{"formula": "HfN", "sg": "Fm-3m", "case": "on the lattice of NbN", "xc": "DFT-PBEsol", "mean distance to the nearest neighbour [Å]": 2.186, "mean distance from the Hf site to its 6 nearest neighbours [Å]": 2.186}
{"formula": "C15 SrPd2", "sg": "Fd-3m", "case": "on the lattice of CaPd2", "xc": "DFT-r2SCAN", "mean distance to the nearest neighbour [Å]": 2.872, "mean distance from the Sr site to its 16 nearest neighbours [Å]": 3.219}
{"formula": "CoFe", "sg": "Pmm2", "case": "-3% biaxial strain in the (001) plane, other dimensions held", "xc": "DFT-PBEsol", "mean distance to the nearest neighbour [Å]": 2.345, "shortest distance from Co to its first shell of neighbours [Å]": 2.345, "longest distance from Co to its first shell of neighbours [Å]": 2.414}
{"formula": "CoCrS2Br2", "case": "two-dimensional (2D) nanosheet, -1.6% biaxial strain in its plane", "xc": "DFT-PBEsol", "mean distance to the nearest neighbour [Å]": 2.307, "height between the outermost atoms [Å]": 5.575, "shortest distance from Co to its first shell of neighbours [Å]": 2.207, "longest distance from Co to its first shell of neighbours [Å]": 2.377}
{"formula": "AuGaAl", "sg": "F-43m", "case": "+4.5% biaxial strain in the (001) plane, other dimensions held", "xc": "DFT-PBEsol", "mean distance to the nearest neighbour [Å]": 2.686, "shortest distance from Ga to its first shell of neighbours [Å]": 2.686, "longest distance from Ga to its first shell of neighbours [Å]": 2.686}
{"formula": "LiBiTi2O6", "sg": "Pmm2", "case": "+2.4% uniaxial strain along [100], other dimensions held", "xc": "DFT-PBE", "mean distance to the nearest neighbour [Å]": 1.923, "shortest distance from Li to its first shell of neighbours [Å]": 2.001, "longest distance from Li to its first shell of neighbours [Å]": 2.038}
{"formula": "InScZnO4", "sg": "R3m", "case": "+1.6% biaxial strain in the (11-20) plane, other dimensions held", "xc": "DFT-PBEsol", "mean distance to the nearest neighbour [Å]": 2.050, "shortest distance from O to its first shell of neighbours [Å]": 1.978, "longest distance from O to its first shell of neighbours [Å]": 2.269}
{"formula": "TaSnS2Se2", "case": "two-dimensional (2D) nanosheet, -1.6% biaxial strain in its plane", "xc": "DFT (LDA)", "mean distance to the nearest neighbour [Å]": 2.497, "height between the outermost atoms [Å]": 3.170, "shortest distance from S to its first shell of neighbours [Å]": 2.432, "longest distance from S to its first shell of neighbours [Å]": 2.625}
{"formula": "CoGeO3", "sg": "C2/c", "case": "spins ferromagnetic", "xc": "DFT-r2SCAN", "remark": "doubtful: two programs disagree under PBEsol", "mean distance to the nearest neighbour [Å]": 1.808}
{"formula": "Cu2SnS3", "sg": "Cc", "case": "-3% biaxial strain in the (001) plane, other dimensions held", "xc": "DFT-PBE", "mean distance to the nearest neighbour [Å]": 2.289, "shortest distance from Sn to its first shell of neighbours [Å]": 2.403, "longest distance from Sn to its first shell of neighbours [Å]": 2.515}
{"formula": "AsGe2BiSe5", "sg": "P3m1", "case": "on the lattice of SbGe2BiSe5", "xc": "rev-vdW-DF2", "mean distance to the nearest neighbour [Å]": 2.736, "mean distance from the As site to its 6 nearest neighbours [Å]": 2.785}
{"formula": "Pb2Cd2SnTe5", "sg": "R3m", "case": "+1.5% biaxial strain in the (0001) plane, other dimensions held", "xc": "DFT-r2SCAN", "mean distance to the nearest neighbour [Å]": 3.173, "shortest distance from Pb to its first shell of neighbours [Å]": 3.262, "longest distance from Pb to its first shell of neighbours [Å]": 3.274}